When kesterite ZnCu2GeS4 is calculated with HSE12s, the mean electron mass is 0.22 m_e.

When Bi2Sn2Mg (R-3m) is calculated with DFT (PBEsol), the lowest optical phonon at the zone centre (negative if imaginary) is 51.09 cm⁻¹.

When Rh2SrS6 (P-31m) is calculated with PBEsol+DMFT, the largest lasting moment of a d shell in the paramagnet is 0.111 μB, the largest instantaneous moment of a d shell is 1.202 μB and the mass enhancement of the quasiparticles is 1.096.

We ran r2SCAN meta-GGA on In2Au4Ca (I4/mmm) (-1% biaxial strain in the (100) plane) and found that its lattice constant c is 5.707 Å, its density is 12.20 g/cm³, its mean distance to the nearest neighbour is 2.843 Å, its shortest distance from Au to its first shell of neighbours is 2.796 Å, its longest distance from Au to its first shell of neighbours is 3.041 Å and its strain normal to the (100) plane is 1.048 %.

When Al5PAs3Sb (C2) (C2 order with 50% unlike pairs) is calculated with GFN1-xTB (tight binding), the highest zone-centre vibration of the computed cell is 408.8 cm⁻¹ and the energy relative to the Imm2 order with 20% unlike pairs is 0.449 meV/atom.

We ran r2SCAN meta-GGA on Au4S3 (I4_1/amd) (on the lattice of Cu4S3) and found that its mean distance to the nearest neighbour is 2.195 Å and its mean distance from the Au site to its first shell of neighbours is 2.235 Å.

When infinite-layer CuSrO2 (-2.4% biaxial strain in the (100) plane) is calculated with vdW-DF, the density of states within about 0.2 eV of the Fermi level is 0.210 states/eV per atom, the mean Fermi velocity is 5.975 10⁵ m/s, the energy relative to the unstrained cell is 9.987 meV/atom and the mean in-plane stress, positive in tension is -4.807 GPa.

When ScP (P-6m2) (-3% uniaxial strain along [11-20]) is calculated with r2SCAN meta-GGA, the lattice constant c is 3.356 Å, the density is 3.266 g/cm³, the mean distance to the nearest neighbour is 2.684 Å, the shortest distance from P to its first shell of neighbours is 2.684 Å, the longest distance from P to its first shell of neighbours is 2.707 Å and the mean transverse strain is 0.670 %. Experimentally, unstrained ScP (Fm-3m) has a density of 3.28 g/cm³ (X-ray).